Calculated properties

CCSD(T)//ωB97X-D3(BJ) run on the gas-phase dissociation ZrF(NMe2) → Zr(NMe2) + F (remark: not checked against measurements; a ground state's spin is unsure) finished: bond strength (BDE, 0 K) = 6.55 eV
r2SCAN-D4//ωB97X-D3(BJ) run on gas-phase dissociation BMe2Et → BMeEt + CH3 (remark: not checked against measurements) finished: bond strength (BDE, 0 K) = 4.06 eV
r2SCAN-D4//ωB97X-D3(BJ) run on unimolecular decomposition of IrCl2Br2(g) to IrClBr2(g) and Cl(g) (remark: not checked against measurements; a ground state's spin is unsure) finished: bond strength (BDE, 0 K) = 2.43 eV
PBE0-D3(BJ)//ωB97X-D3(BJ) run on gas-phase dissociation SH(OiPr) → SH + OiPr (remark: not checked against measurements) finished: bond strength (BDE, 0 K) = 2.49 eV
r2SCAN-D4//ωB97X-D3(BJ) run on unimolecular decomposition of TeF6(g) to TeF5(g) and F(g) (remark: not checked against measurements) finished: bond strength (BDE, 0 K) = 4.16 eV
PBE0-D3(BJ)//ωB97X-D3(BJ) run on unimolecular decomposition of SnF4(PH3)(g) to SnF3(PH3)(g) and F(g) (remark: not checked against measurements) finished: bond strength (BDE, 0 K) = 4.53 eV
r2SCAN-D4//ωB97X-D3(BJ) run on bond scission in a free CH2FCF3 molecule to form CF3 and CH2F, parent molecule: 1,1,1,2-tetrafluoroethane (remark: not checked against measurements) finished: bond strength (BDE, 0 K) = 3.79 eV
CCSD(T)//ωB97X-D3(BJ) run on the gas-phase dissociation TiHCl2 → TiHCl + Cl (remark: not checked against measurements) finished: bond strength (BDE, 0 K) = 4.77 eV
B2GP-PLYP-D3(BJ)//ωB97X-D3(BJ) run on the gas-phase dissociation Nb(NMe2)2 → Nb(NMe2) + NMe2 (remark: not checked against measurements) finished: bond strength (BDE, 0 K) = 3.70 eV
B2GP-PLYP-D3(BJ)//ωB97X-D3(BJ) run on the gas-phase dissociation HiPr-amd → (CH3)2CHNC(CH3)NH + iPr, parent molecule: N,N'-diisopropylacetamidine (remark: not checked against measurements) finished: bond strength (BDE, 0 K) = 3.43 eV
r2SCAN-D4//ωB97X-D3(BJ) run on bond scission in a free AlCl2(OH2) molecule to form AlCl2 and H2O (remark: not checked against measurements) finished: bond strength (BDE, 0 K) = 0.85 eV
PBE0-D3(BJ)//ωB97X-D3(BJ) run on gas-phase dissociation CrO2H(OiPr) → Cr(O)H(OiPr) + O (remark: not checked against measurements; the double hybrid and the other functionals disagree) finished: bond strength (BDE, 0 K) = 4.36 eV